First-principles data

[r²SCAN] amorphous InZnO_x (In/Zn = 2/1), O atom (bonded to 4 In at 2.02 to 2.25 Å), defect-free, quenched sample 8 (remark: such values missed their lab check; a learned potential made the glass): C_Q(¹⁷O) = -1.16 MHz, asymmetry parameter of the nuclear quadrupole interaction = 0.67
[r²SCAN] amorphous In-Zn oxide (In:Zn = 5:1), O atom (bonded to 4 In; 3.18 Å from the defect) at an O vacancy holding one H (charge +1; as H on metal; the missing O was bonded to 1 In and 2 Zn; nearest metals Zn at 1.8 Å, Zn at 1.9 Å, In at 2.0 Å, In at 3.2 Å and In at 3.7 Å) (remark: such values missed their lab check; a learned potential made the glass): C_Q(¹⁷O) = -2.03 MHz, asymmetry parameter of the nuclear quadrupole interaction = 0.61
[HSE06 on r2SCAN geometries] amorphous Ga-Zn oxide (Ga:Zn = 5:1), O atom (bonded to 3 Ga; 3.36 Å from the defect) at an O vacancy holding two H (charge 0; as two H on metals; the missing O was bonded to 3 Ga; nearest metals Ga at 1.7 Å, Ga at 1.9 Å, Ga at 2.3 Å, Ga at 3.3 Å and Ga at 3.4 Å) (remark: such values missed their lab check; a learned potential made the glass): C_Q(¹⁷O) = 5.77 MHz
[HSE06 on r2SCAN geometries] amorphous In-Ga-Zn-O (In:Ga:Zn = 1:1:2), O atom (bonded to 1 In, 1 Ga and 1 Zn; 2.44 Å from the defect) at an O vacancy with one H 2.1 Å away (charge -1; as H on metal; the missing O was bonded to 2 Ga and 1 Zn; the metals nearest to the vacant site are Ga at 1.4 Å, Ga at 1.4 Å, Zn at 2.1 Å, In at 3.1 Å and Zn at 3.1 Å) (remark: such values missed their lab check; a learned potential made the glass; metals trap two of the electrons, and in HSE06 such forms are almost never as stable as charge +1): C_Q(¹⁷O) = 5.42 MHz
[r²SCAN] amorphous In-Ga-Zn-O (In:Ga:Zn = 10:1:1), O atom (bonded to 2 In and 2 Zn; 2.75 Å from the defect) at interstitial H (charge -1; as H on metal; nearest metals Zn at 1.8 Å, In at 1.9 Å, In at 2.9 Å, In at 3.3 Å and In at 3.4 Å) (remark: such values missed their lab check; a learned potential made the glass; the structure isn't a minimum in HSE06; usually not the lowest form at this charge): C_Q(¹⁷O) = 2.57 MHz, asymmetry parameter of the nuclear quadrupole interaction = 0.82
[LAK on r2SCAN geometries] amorphous In-Ga-Zn-O (In:Ga:Zn = 5:1:6), O atom (bonded to 1 In and 3 Zn; 3.27 Å from the defect) at an O vacancy (charge +2; the missing O was bonded to 1 In and 3 Zn; nearest metals Zn at 2.2 Å, In at 2.3 Å, Zn at 2.3 Å, Zn at 2.9 Å and Zn at 3.7 Å) (remark: such values missed their lab check; a learned potential made the glass; includes a lasting rearrangement of the glass): C_Q(¹⁷O) = -2.20 MHz
[HSE06 on r2SCAN geometries] amorphous GaZnO_x (Ga/Zn = 1/5), O atom (bonded to 4 Zn; 3.85 Å from the defect) at an O vacancy holding one H (charge -1; as H on metal; the missing O was bonded to 1 Ga and 3 Zn; nearest metals Zn at 1.6 Å, Zn at 2.2 Å, Zn at 2.2 Å, Ga at 2.3 Å and Zn at 3.3 Å) (remark: such values missed their lab check; a learned potential made the glass; it may ionize in a larger cell; metals trap two of the electrons, and in HSE06 such forms are almost never as stable as charge +1; the sign means little, as η is near 1): C_Q(¹⁷O) = -1.88 MHz
[r²SCAN] amorphous In-Zn oxide (In:Zn = 1:5), O atom (bonded to 4 Zn; 3.26 Å from the defect) at an O vacancy holding one H (charge +1; as H on metal; the missing O was bonded to 4 Zn; nearest metals Zn at 1.9 Å, Zn at 1.9 Å, Zn at 2.1 Å, Zn at 2.6 Å and Zn at 3.2 Å) (remark: such values missed their lab check; a learned potential made the glass; the sign means little, as η is near 1): C_Q(¹⁷O) = 2.59 MHz, asymmetry parameter of the nuclear quadrupole interaction = 0.93
[LAK on r2SCAN geometries] amorphous In-Zn oxide (In:Zn = 1:2), O atom (bonded to 2 In and 2 Zn; 2.88 Å from the defect) at an O vacancy with one H 4.2 Å away (charge -1; as H on metal; the missing O was bonded to 2 In and 2 Zn; the metals nearest to the vacant site are In at 1.6 Å, Zn at 2.0 Å, Zn at 2.5 Å, In at 3.1 Å and Zn at 3.3 Å) (remark: such values missed their lab check; a learned potential made the glass; it may ionize in a larger cell; metals trap two of the electrons, and in HSE06 such forms are almost never as stable as charge +1): C_Q(¹⁷O) = 2.58 MHz
[r²SCAN] amorphous In-Ga oxide (In:Ga = 2:1), O atom (bonded to 3 In and 1 Ga; 3.99 Å from the defect) at interstitial H (charge -1; as a hydroxyl; nearest metals In at 2.8 Å, In at 2.9 Å, Ga at 2.9 Å, In at 3.0 Å and In at 3.1 Å) (remark: such values missed their lab check; a learned potential made the glass; metals trap two of the electrons, and in HSE06 such forms are almost never as stable as charge +1; includes a lasting rearrangement of the glass): C_Q(¹⁷O) = 3.20 MHz, asymmetry parameter of the nuclear quadrupole interaction = 0.46
[r²SCAN] amorphous InZnO_x (In/Zn = 1/3), O atom (bonded to 3 In and 1 Zn at 1.94 to 2.15 Å), defect-free, quenched sample 5 (remark: such values missed their lab check; a learned potential made the glass; the sign means little, as η is near 1): C_Q(¹⁷O) = -2.02 MHz, asymmetry parameter of the nuclear quadrupole interaction = 0.99
[r²SCAN] amorphous InGaO_x (In/Ga = 1/5), O atom (bonded to 1 In and 2 Ga; 3.42 Å from the defect) at an O vacancy with one H 3.0 Å away (charge -1; as H on metal; the missing O was bonded to 3 Ga; the metals nearest to the vacant site are Ga at 1.4 Å, Ga at 1.7 Å, Ga at 2.2 Å, Ga at 3.5 Å and Ga at 3.5 Å) (remark: such values missed their lab check; a learned potential made the glass; metals trap two of the electrons, and in HSE06 such forms are almost never as stable as charge +1; includes a lasting rearrangement of the glass): C_Q(¹⁷O) = 4.48 MHz, asymmetry parameter of the nuclear quadrupole interaction = 0.14
[LAK on r2SCAN geometries] amorphous InGaO_x (In/Ga = 1/2), O atom (of a hydroxyl; neighbours Ga at 1.90 Å (which has 4 O), Ga at 1.94 Å (4 O); H at 0.979 Å; 0.98 Å from the defect) at interstitial H (charge +1; as a hydroxyl; nearest metals Ga at 2.4 Å, Ga at 2.4 Å, Ga at 3.0 Å, Ga at 3.1 Å and In at 3.4 Å) (remark: such values missed their lab check; a learned potential made the glass): C_Q(¹⁷O) = 7.94 MHz, asymmetry parameter of the nuclear quadrupole interaction = 0.58
[LAK on r2SCAN geometries] amorphous In-Ga-Zn-O (In:Ga:Zn = 1:4:1), O atom (bonded to 1 In, 1 Ga and 1 Zn; 2.81 Å from the defect) at interstitial H (charge +1; as a hydroxyl; nearest metals Ga at 2.4 Å, Ga at 2.6 Å, In at 2.6 Å, Zn at 2.8 Å and In at 3.3 Å) (remark: such values missed their lab check; a learned potential made the glass; includes a lasting rearrangement of the glass): C_Q(¹⁷O) = 4.21 MHz
[HSE06 on r2SCAN geometries] amorphous In-Ga-Zn oxide (In:Ga:Zn = 5:1:3), O atom (bonded to 3 In and 1 Zn; 2.91 Å from the defect) at an O vacancy (charge +2; the missing O was bonded to 3 In and 1 Zn; nearest metals Zn at 2.1 Å, In at 2.5 Å, In at 2.6 Å, In at 2.8 Å and Zn at 3.1 Å) (remark: such values missed their lab check; a learned potential made the glass; includes a lasting rearrangement of the glass): C_Q(¹⁷O) = -3.40 MHz
[HSE06 on r2SCAN geometries] amorphous InGaO_x (In/Ga = 3/1), O atom (bonded to 2 In and 1 Ga at 1.85 to 2.25 Å), defect-free, quenched sample 8 (remark: such values missed their lab check; a learned potential made the glass): C_Q(¹⁷O) = -3.14 MHz
[HSE06 on r2SCAN geometries] amorphous GaZnO_x (Ga/Zn = 1/2), O atom (neighbours Ga at 1.85 Å (which has 4 O), Ga at 1.88 Å (4 O), Zn at 1.97 Å (4 O); 2.4 Å from the defect) at interstitial H (charge -1; as H on metal; nearest metals Zn at 1.6 Å, Zn at 2.0 Å, Zn at 2.4 Å, Ga at 2.5 Å and Ga at 2.9 Å) (remark: such values missed their lab check; a learned potential made the glass; usually not the lowest form at this charge; includes a lasting rearrangement of the glass): C_Q(¹⁷O) = 4.48 MHz, asymmetry parameter of the nuclear quadrupole interaction = 0.49
[LAK on r2SCAN geometries] amorphous In-Ga-Zn oxide (In:Ga:Zn = 1:3:2), O atom (bonded to 4 Zn; 3.44 Å from the defect) at an O vacancy (charge 0; the missing O was bonded to 1 In, 2 Ga and 1 Zn; nearest metals In at 1.6 Å, Ga at 2.0 Å, Zn at 2.1 Å, Ga at 2.2 Å and Zn at 3.6 Å) (remark: such values missed their lab check; a learned potential made the glass): C_Q(¹⁷O) = -2.07 MHz
[LAK on r2SCAN geometries] amorphous InGaO_x (In/Ga = 1/1), O atom (bonded to 1 In and 2 Ga; 3.46 Å from the defect) at an O vacancy (charge 0; the missing O was bonded to 3 Ga; nearest metals Ga at 1.5 Å, Ga at 1.6 Å, Ga at 2.4 Å, In at 3.4 Å and Ga at 3.4 Å) (remark: such values missed their lab check; a learned potential made the glass): C_Q(¹⁷O) = 5.21 MHz
[r²SCAN] amorphous In-Ga-Zn-O (In:Ga:Zn = 3:2:1), O atom (bonded to 3 In and 1 Zn at 2.04 to 2.30 Å), defect-free, quenched sample 3 (remark: such values missed their lab check; a learned potential made the glass): C_Q(¹⁷O) = -2.29 MHz, asymmetry parameter of the nuclear quadrupole interaction = 0.59
[HSE06 on r2SCAN geometries] amorphous GaZnO_x (Ga/Zn = 2/1), O atom (bonded to 2 Ga and 1 Zn; 2.73 Å from the defect) at interstitial H (charge +1; as a hydroxyl; nearest metals Ga at 2.4 Å, Zn at 2.5 Å, Zn at 2.6 Å, Ga at 2.8 Å and Ga at 3.1 Å) (remark: such values missed their lab check; a learned potential made the glass): C_Q(¹⁷O) = 4.98 MHz
[r²SCAN] amorphous Ga-Zn oxide (Ga:Zn = 1:1), O atom (bonded to 3 Ga at 1.88 to 1.97 Å), defect-free, quenched sample 5 (remark: such values missed their lab check; a learned potential made the glass): C_Q(¹⁷O) = 5.87 MHz, asymmetry parameter of the nuclear quadrupole interaction = 0.22
[r²SCAN] amorphous In-Ga-Zn oxide (In:Ga:Zn = 1:3:6), O atom (bonded to 2 In and 2 Zn; 3.51 Å from the defect) at interstitial H (charge -1; as a hydroxyl; nearest metals Zn at 2.5 Å, Zn at 2.6 Å, In at 2.7 Å, In at 2.8 Å and In at 3.1 Å) (remark: such values missed their lab check; a learned potential made the glass; metals trap two of the electrons, and in HSE06 such forms are almost never as stable as charge +1): C_Q(¹⁷O) = 3.32 MHz, asymmetry parameter of the nuclear quadrupole interaction = 0.23
[LAK on r2SCAN geometries] amorphous In-Ga-Zn-O (In:Ga:Zn = 2:1:3), O atom (neighbours Zn at 2.07 Å (which has 4 O), In at 2.12 Å (6 O), In at 2.12 Å (6 O), Zn at 2.18 Å (4 O), Zn at 2.40 Å (5 O); 2.4 Å from the defect) at an O vacancy with one H 2.6 Å away (charge -1; as H on metal; the missing O was bonded to 3 In and 1 Zn; the metals nearest to the vacant site are In at 1.8 Å, Zn at 2.3 Å, In at 2.3 Å, In at 2.6 Å and Zn at 2.8 Å) (remark: such values missed their lab check; a learned potential made the glass; it may ionize in a larger cell; metals trap two of the electrons, and in HSE06 such forms are almost never as stable as charge +1; the sign means little, as η is near 1): C_Q(¹⁷O) = 2.45 MHz, asymmetry parameter of the nuclear quadrupole interaction = 0.91
[HSE06 on r2SCAN geometries] amorphous In-Ga-Zn-O (In:Ga:Zn = 2:3:1), O atom (bonded to 2 In and 1 Zn; 2.89 Å from the defect) at interstitial H (charge -1; as a hydroxyl; nearest metals Ga at 2.3 Å, In at 2.7 Å, In at 2.8 Å, In at 3.1 Å and Ga at 3.2 Å) (remark: such values missed their lab check; a learned potential made the glass; it may ionize in a larger cell; metals trap two of the electrons, and in HSE06 such forms are almost never as stable as charge +1): C_Q(¹⁷O) = 3.67 MHz
[HSE06 on r2SCAN geometries] amorphous In-Ga-Zn oxide (In:Ga:Zn = 1:2:1), O atom (bonded to 1 In, 2 Ga and 1 Zn; to 2 Ga and 1 Zn without the defect; 2.78 Å from the defect) at an O vacancy holding one H (charge +1; as H on metal; the missing O was bonded to 1 In and 2 Ga; nearest metals Ga at 1.9 Å, In at 2.1 Å, Ga at 2.4 Å, Zn at 2.8 Å and In at 3.6 Å) (remark: such values missed their lab check; a learned potential made the glass): C_Q(¹⁷O) = 2.19 MHz
[HSE06 on r2SCAN geometries] amorphous InGaZnO4, O atom (bonded to 2 Ga and 1 Zn; 3.30 Å from the defect) at an O vacancy with one H 4.2 Å away (charge -1; as H on metal; the missing O was bonded to 2 In, 1 Ga and 1 Zn; the metals nearest to the vacant site are In at 1.6 Å, In at 2.0 Å, Zn at 2.2 Å, Ga at 3.3 Å and Ga at 3.4 Å) (remark: such values missed their lab check; a learned potential made the glass; metals trap two of the electrons, and in HSE06 such forms are almost never as stable as charge +1): C_Q(¹⁷O) = 5.69 MHz
[HSE06 on r2SCAN geometries] amorphous Ga2O3, O atom (bonded to 3 Ga; 3.68 Å from the defect) (the lower in coupling of 2 such) at an O vacancy (charge 0; the missing O was bonded to 4 Ga; nearest metals Ga at 2.0 Å, Ga at 2.1 Å, Ga at 2.3 Å, Ga at 2.3 Å and Ga at 3.1 Å) (remark: such values missed their lab check; a learned potential made the glass): C_Q(¹⁷O) = 5.07 MHz
[r²SCAN] amorphous In-Ga-Zn oxide (In:Ga:Zn = 4:1:1), O atom (bonded to 3 In and 1 Ga; 2.27 Å from the defect) at an O vacancy (charge +2; the missing O was bonded to 2 In and 1 Ga; nearest metals In at 2.0 Å, Ga at 2.1 Å, In at 2.7 Å, Zn at 3.1 Å and Ga at 3.1 Å) (remark: such values missed their lab check; a learned potential made the glass): C_Q(¹⁷O) = 2.84 MHz, asymmetry parameter of the nuclear quadrupole interaction = 0.65